r2SCAN run on Be3As2 [Ia-3] finished: bulk modulus B_0 = 84 GPa
r2SCAN+rVV10 run on In₃Bi₂Sb₄S₁₂Cl₃ [C2/m, No. 12] finished: E_f = -0.63 eV per atom
r2SCAN run on Sn₄BiPTe₄ [Cm, No. 8], (010) slab (remark: perhaps lowered by a distortion) finished: surface formation energy = 0.32 J/m2
r2SCAN+rVV10 run on Cd₃SeS₂ [P-3m1, No. 164] finished: E_f = -0.71 eV per atom
r2SCAN+U run on Mn₄HgBa₆O₁₅ [R32, No. 155] finished: crystallographic density D_x = 6.45 g/cm3, energy relative to competing phases = 17 meV/atom
HSE06 run on CaP [P-62m] finished: theoretical E_g (direct) = 1.74 eV
r2SCAN run on LiBO₂ [P2₁, No. 4], (10-1) slab finished: surface formation energy = 0.34 J/m2
r2SCAN run on tetragonal NbSrO₃ finished: net magnetization = 0.00 μ_B/atom